DFT results

When a (11-20)-oriented surface of hexagonal GaNb4C2P (No. 187) (6.4-Å-thick slab) is calculated with optB88-vdW (remark: doubtful: it includes the strain energy of another functional's geometry), the surface energy is 2.67 J/m².

We ran r²SCAN on a (1 0 0)-oriented surface of monoclinic Ni3Pt2Fe2 (No. 12) (12.2-Å-thick slab) and found that its electronic DOS in a window of about ±0.2 eV centered on the Fermi energy is 0.805 states/eV per atom, its DOS spin polarization near EF is -62.75 % and its maximum spin magnetic moment on a single atom is 3.278 μB.

When the point defect Sn_Al in cubic Al2Ta3C (No. 213) (1 out of 8) is calculated with GGA-PBEsol (remark: doubtful), the substitution energy is 1.02 eV.

We ran r²SCAN on a (1 0 0)-oriented surface of orthorhombic AgScSe2 (No. 19) (7.9-Å-thick slab) and found that its surface energy is 0.43 J/m².

When the (010) surface of Fe2P2O7 (P21/c) (9.8 Å film) is calculated with CHGNet 0.3.0 (machine-learned potential), the surface energy is 0.30 J/m².

We ran HSE06 on the point defect N_O (next to 1 Cd and 5 Mg) in orthorhombic ordered Mg0.75Cd0.25O (No. 65) (1 out of 16) and found that its calculated width of the largest electronic gap close to EF is 1.784 eV, its calculated gap between the highest occupied and lowest unoccupied levels is 1.784 eV, its net magnetic moment of the simulation cell (spin only) is 1 μB and its maximum spin magnetic moment on a single atom is 0.620 μB.

When Au substituting for Co in CoSn2 (I4/mcm) (1 in 8) is calculated with r²SCAN+rVV10, the electronic DOS in a window of about ±0.4 eV centered on the Fermi energy is 0.462 states/eV per atom.

We ran r²SCAN on orthorhombic Rh2Sc7Se2 (No. 44) and found that its electronic DOS in a window of about ±0.4 eV centered on the Fermi energy is 0.730 states/eV per atom.

When a (0 1 0)-oriented surface of monoclinic SnRuLa3 (No. 11) (3.6-Å-thick slab) is calculated with GGA-PBEsol, the surface energy is 1.04 J/m².

We ran HSE06 on the point defect As_S in cubic ordered Mg0.25Zn0.75S (No. 215) (1 out of 16) (remark: doubtful: it includes the strain energy of another functional's geometry) and found that its substitution energy is 2.88 eV.

We ran HSE06 on a sheet of CrAlSe3 (Cmc21) (2 layers) and found that its ionization potential is 6.29 eV.

When a (010) film of HfZr3Nb (about 14 Å thick (on the ordered crystal's own axes), with Ta for the outermost Zr) is calculated with r²SCAN, the electron work function is 4.07 eV.

When a (11-20)-oriented surface of hexagonal AlAuNb (No. 187) (13.1-Å-thick slab) is calculated with HSE12s, the electron work function is 4.67 eV.

We ran GGA-PBEsol on a (0001)-oriented surface of trigonal Mn3Cr2V4 (No. 164) (14.9-Å-thick slab) and found that its surface energy is 3.84 J/m².

We ran GGA-PBEsol on a neutral O vacancy (5-fold site) in Ca6RuO8 (I4/mmm) (30-atom cell) and found that its net magnetic moment of the simulation cell (spin only) is 4 μB and its maximum spin magnetic moment on a single atom is 1.436 μB.

When a (1 0 0)-oriented surface of monoclinic AuAsTe (No. 14) (12.3-Å-thick slab) is calculated with HSE06 (remark: doubtful: it includes the strain energy of another functional's geometry), the surface energy is 0.32 J/m².

When the point defect V_Zn^0 (site 3 of 4) in monoclinic Zn4Mg4S7Se (No. 6) (32-site supercell) is calculated with SCAN+rVV10, the net magnetic moment of the simulation cell (spin only) is 1.999 μB and the maximum spin magnetic moment on a single atom is 0.350 μB.

When the point defect V_Cu^0 in monoclinic CuIr2La2 (No. 12) (30-site supercell) is calculated with GGA-PBEsol (remark: doubtful: it relaxed to a cell whose proportions differ from the given one's by over 8%), the electronic DOS in a window of about ±0.4 eV centered on the Fermi energy is 0.620 states/eV per atom.

When the point defect N_O (site 5 of 5) in triclinic Li4TeO5 (No. 2) (1 out of 20) is calculated with HSE06, the cell parameter a is 5.136 Å, the lattice parameter b is 5.210 Å, the unit-cell parameter c is 7.722 Å, the average bond length at the dopant site (6 nearest neighbors) is 2.136 Å and the ΔV/V (per-atom volumes) is 1.137 %.

We ran GGA-PBEsol on tetragonal Al3CuPd4 (No. 123) and found that its lowest zone-centre optic mode frequency (negative when imaginary) is 77.86 cm⁻¹.

We ran MACE-MPA-0 (machine-learned potential) on tetragonal AuSrP (No. 109) and found that its formation energy is -0.88 eV per atom.

When the point defect V_Sb^0 (site 2 of 3) in rhombohedral ordered InP0.25Sb0.75 (No. 160) (32-site supercell) is calculated with r²SCAN, the mean outward displacement of first-shell atoms from the defect site is -0.216 Å and the maximum host-atom displacement is 0.405 Å.

When Cu4Si2SeS5 (Cm) is calculated with GGA-PBEsol, the formation energy is -0.46 eV per atom.

When hexagonal PbBrI (No. 189) is calculated with LDA (remark: doubtful: it includes the strain energy of another functional's geometry), the formation energy is -1.06 eV per atom.

When the point defect Ti_Al in cubic Al12W (No. 204) (dopant: Ti, 8.33%) is calculated with r²SCAN, the electronic DOS in a window of about ±0.4 eV centered on the Fermi energy is 0.453 states/eV per atom.

When triclinic Al3InAs3Sb (No. 1) is calculated with r²SCAN+rVV10, the calculated width of the largest electronic gap close to EF is 1.232 eV and the calculated gap between the highest occupied and lowest unoccupied levels is 1.232 eV.

We ran LDA on Cl substituting for S (next to 1 Mg and 3 Zn) in MgZn2S2Se (Cm) (1 in 12) and found that its calculated width of the largest electronic gap close to EF is 2.005 eV and its calculated gap between the highest occupied and lowest unoccupied levels is 0.000 eV.

We ran r²SCAN+D3(BJ)-ATM on the point defect V_As^0 (4-fold site) in rhombohedral Cd2Mg2KAs3 (No. 166) (32-site supercell) (remark: doubtful: the moment doesn't fit the electron count, so bands are partly filled on this k-mesh) and found that its net magnetic moment of the simulation cell (spin only) is 0.556 μB and its maximum spin magnetic moment on a single atom is 0.043 μB.

We ran r²SCAN+D3(BJ) on Bi substituting for Te in Ga4TeS3 (P3m1) (1 in 4) and found that its cell parameter a is 3.680 Å, its unit-cell parameter c is 16.08 Å, its average bond length at the dopant site (3 nearest neighbors) is 2.684 Å and its ΔV/V (per-atom volumes) is -0.402 %.

We ran GGA-PBEsol on tetragonal In8Hf5Y (No. 127) (far configuration) (remark: doubtful: the result may have an error that comes from the set-up or the analysis) and found that its energy of the pair relative to the two isolated defects is 0.007 eV.

When a neutral Al-on-Ni antisite in ScNi2Al3 (P63/mmc) (48-atom cell) is calculated with HSE06, the electronic DOS in a window of about ±0.4 eV centered on the Fermi energy is 0.299 states/eV per atom.

When monoclinic Ti2ZrHfS4Se4 (No. 12) is calculated with HSE06+D3(BJ), the Hill-averaged shear modulus GH is 35.63 GPa, the E_Hill is 85.25 GPa, the maximum zone-centre phonon frequency ω_max of the modelled cell is 360.5 cm⁻¹ and the Poisson's ratio from the Hill-averaged bulk and shear moduli is 0.196.